First-principles data

Task: estimate the rev-vdW-DF2 result for Ru3Rh (P-6m2).
Answer: density of states within about 0.4 eV of the Fermi energy 0.962 states/eV per atom

Q: What does r2SCAN+rVV10 give for WCr$_{5}$ (#12)?
A: The average volume per atom is 12.1 Å³ per atom.

Q: What does PBEsol give for Zr$_{2}$ZnN(001) (#63) (4.4-Å-thick slab)?
A: The work function Φ is 3.30 eV.

Q: What does PBEsol+DMFT give for Au substituting for Cu in ZrRhCuSi2 (I-4m2) (1 in 5)?
A: The largest local d moment surviving at long times in the paramagnet is 0.056 Bohr magnetons and the maximum instantaneous local moment of a d shell is 1.135 Bohr magnetons.

Task: estimate the PBEsol result for a Se atom occupying an O lattice site (3-fold site) in CaCuO$_{2}$ (#63) (site fraction 1/16).
Answer: density of states within about 0.4 eV of the Fermi energy 0.232 states/eV per atom

Task: estimate the AM05 result for a Sb atom occupying a P lattice site (4-fold site) in molybdenum diphosphide (#36) (site fraction 1/24).
Answer: density of states within about 0.4 eV of the Fermi energy 0.194 states/eV per atom

Q: What does PBEsol give for the (0001) surface of Mg3Ni2In2 (R-3m) (13.9 Å film)?
A: The γ$_{surf}$ is 0.98 J/m^2.

Q: What does PBEsol give for a Pb atom occupying a Pt lattice site in L11 PtCu (#166) (site fraction 1/16)?
A: The substitutional energy is 1.51 eV.

Q: What does SG4 give for an I atom occupying a S lattice site (site 2 of 4) in ordered In$_{0.875}$Ga$_{0.125}$Se$_{0.5}$S$_{0.5}$ (#156) (site fraction 1/12) (remark: doubtful: it includes the strain energy of another functional's geometry)?
A: The substitutional energy is 1.24 eV.

Q: What does r²SCAN give for Mg$_{2}$YPd$_{4}$Al (#166)?
A: The average volume per atom is 16.9 Å³ per atom.

Q: What does r2SCAN+D3(BJ)-ATM give for silver thiogallate(010) (#33) (7.9-Å-thick slab)?
A: The ionization potential is 6.18 eV.

Q: What does PBEsol give for CaLaO$_{4}$(010) (#8) (6.0-Å-thick slab)?
A: The avg. NN distance r$_{NN}$ is 1.933 angstrom, the distance between the top and bottom atomic planes of the slab is 4.167 angstrom and the separation of the closest pair of atoms is 1.349 angstrom.

Task: estimate the PBEsol result for CaIrPtSi$_{2}$(100) (#129) (6.1-Å-thick slab).
Answer: γ$_{surf}$ 1.64 J/m^2

Task: estimate the r²SCAN result for a Co atom occupying a Si lattice site (site 1 of 3) in pentatantalum trisilicide (#69) (site fraction 1/12).
Answer: unit-cell parameter a 9.224 angstrom, b-axis lattice constant 9.231 angstrom, lattice parameter c 11.85 angstrom, average distance from the dopant site to its 10 nearest neighbors 2.738 angstrom and relative change in mean atomic volume -0.147 %

Task: estimate the HSE06 result for MgV$_{4}$S$_{8}$(001) (#216) (4.9-Å-thick slab) (remark: doubtful: the cells may be in different spin or electronic states, so their differences needn't come from the stated change).
Answer: ionization potential 6.35 eV

Q: What does PBEsol give for Ga$_{4}$GeSb$_{2}$Te (#121)?
A: The isotropic shear modulus μ (Hill approximation) is 30.32 GPa, the modulus of elasticity (Hill average) is 75.95 GPa, the C$_{11}$ is 79.25 GPa, the C$_{12}$ is 37.39 GPa, the C$_{13}$ is 36.75 GPa and the C$_{33}$ is 80.47 GPa.

Task: estimate the MACE-MPA-0 (machine-learned potential) result for KMgAsO$_{4}$ (#5).
Answer: average volume per atom 18.3 Å³ per atom

Task: estimate the HSE06 result for Ge substituting for O in rock-salt CaO (Fm-3m) (1 in 27).
Answer: net μ$_{spin}$ per cell 2 Bohr magnetons and maximum local spin moment 0.874 Bohr magnetons

Task: estimate the r²SCAN result for a Cd atom occupying an Al lattice site (site 4 of 5) in Ca$_{2}$AgAl$_{7}$ (#21) (site fraction 1/21).
Answer: density of states within about 0.4 eV of the Fermi energy 0.252 states/eV per atom

Task: estimate the r2SCAN+SOC result for a neutral missing Y atom (next to 1 Au and 1 O) in Y$_{4}$AuGaO (#11) (28-atom cell, μ$_{i}$ = μ$_{i}$(pure element)) (remark: doubtful: it includes the strain energy of another functional's geometry).
Answer: defect formation enthalpy ΔH$_{f}$ 2.97 eV

Q: What does r²SCAN give for a slab model of the (11$\bar{2}$0) surface of ordered ZrZnGa$_{0.5}$Al$_{0.5}$ (thickness ≈ 8 Å, Sn substituted for the outermost Al)?
A: The computed E$_{gap}$ is 0.00 eV.

Task: estimate the HSE06 result for the (100) surface of Gd2S3-type Sc2O3 (Pnma) (5.6 Å film).
Answer: avg. NN distance r$_{NN}$ 2.058 angstrom, distance between the top and bottom atomic planes of the slab 5.219 angstrom and separation of the closest pair of atoms 2.010 angstrom

Task: estimate the PBEsol result for a Mg atom occupying a Zn lattice site in Zr$_{3}$Zn$_{4}$Se (#140) (site fraction 1/16).
Answer: density of states within about 0.4 eV of the Fermi energy 0.498 states/eV per atom

Q: What does r²SCAN give for a neutral O interstitial in ordered Mg$_{0.125}$Cd$_{0.25}$Zn$_{0.625}$O (#6) (32-atom cell, μ$_{i}$ = μ$_{i}$(pure element))?
A: The defect formation enthalpy ΔH$_{f}$ is 1.55 eV.